{"compound": "CsK2Cd3P3", "space_group": "P-62m", "method": "DFT-r2SCAN", "formation energy [eV/atom]": -0.45}
{"compound": "MnFeScO4", "space_group": "Imma", "method": "DFT-r2SCAN", "formation energy [eV/atom]": -2.53}
{"compound": "LaIrP", "space_group": "I4_1md", "method": "DFT-r2SCAN", "formation energy [eV/atom]": -1.32}
{"compound": "EuBiGeO6", "space_group": "P312", "method": "r²SCAN+rVV10", "formation energy [eV/atom]": -1.92}
{"compound": "Ca2Be2ZrN4", "space_group": "R-3m", "method": "DFT-r2SCAN", "formation energy [eV/atom]": -1.41}
{"compound": "SmReB2", "space_group": "Pnma", "method": "DFT-r2SCAN", "formation energy [eV/atom]": -0.48}
{"compound": "K3ReH6", "space_group": "Fm-3m", "method": "DFT-r2SCAN", "formation energy [eV/atom]": -0.14}
{"compound": "ThCuAl", "space_group": "P-62m", "method": "DFT-r2SCAN", "formation energy [eV/atom]": -0.36}
{"compound": "U2Ti", "space_group": "P6/mmm", "method": "DFT-PBE", "formation energy [eV/atom]": -0.08}
{"compound": "YNiPt2", "space_group": "Cmcm", "method": "DFT-r2SCAN", "formation energy [eV/atom]": -0.79}
{"compound": "Cd(NH2)I", "space_group": "Pmma", "method": "optB86b-vdW", "formation energy [eV/atom]": -0.37}
{"compound": "LiAlSe2", "space_group": "I-42d", "method": "HSEsol", "formation energy [eV/atom]": -1.23}
{"compound": "AgZnVO4", "space_group": "Pc", "method": "DFT-r2SCAN", "formation energy [eV/atom]": -1.79}
{"compound": "Mn3NiN", "space_group": "P4/mmm", "method": "DFT-r2SCAN", "formation energy [eV/atom]": -0.40}
{"compound": "FeIrF6", "space_group": "R-3", "method": "r²SCAN+U", "formation energy [eV/atom]": -2.08}
{"compound": "CoPtBe2", "space_group": "I4/mmm", "method": "DFT-r2SCAN", "formation energy [eV/atom]": -0.53}
{"compound": "Lu2HfOs5Si2", "space_group": "P4/mbm", "system": "no spin", "method": "DFT-PBE", "formation energy [eV/atom]": -0.48}
{"compound": "cubic As4O6", "experiment": "formation enthalpy = -656.8 kJ/mol for As2O3 (arsenolite, 298 K)", "method": "HSE06+D3", "formation energy [eV/atom]": -1.19}
{"compound": "MgCo3B2", "space_group": "P6/mmm", "method": "DFT-r2SCAN", "formation energy [eV/atom]": -0.18}
{"compound": "SrAs2S4", "space_group": "P1", "method": "DFT-r2SCAN", "formation energy [eV/atom]": -0.79}
{"compound": "Li2Mn(NH2)N", "space_group": "P-42_1m", "method": "r²SCAN+rVV10", "formation energy [eV/atom]": -0.56}
{"compound": "Hg2PCl2", "space_group": "C2/m", "method": "r²SCAN+rVV10", "formation energy [eV/atom]": -0.63}
{"compound": "La2MnPdO6", "space_group": "R-3", "method": "r²SCAN+U", "formation energy [eV/atom]": -2.61}
{"compound": "BaBiO2I", "space_group": "Cmcm", "method": "DFT-PBE", "formation energy [eV/atom]": -1.84}